compound; symmetry; system; method; remark; maximum zone-center phonon frequency (no LO-TO splitting) [cm⁻¹]
Rb2Li2CaZnSe4; C222, no. 21; -; r2SCAN; without LO-TO splitting; 400
LuScB2O6; R-3, no. 148; -0.5% uniaxial strain along [0001]; PBEsol; without LO-TO splitting; 1228
Mg3AlGaSe6; R3m; -; PET-OMAD-S+D3(BJ) (machine-learned potential); without LO-TO splitting; 369
Ag2P2O7; C2/m, no. 12; -; PBEsol; "doubtful: the result may have an error that comes from the set-up or the analysis; without LO-TO splitting"; 1087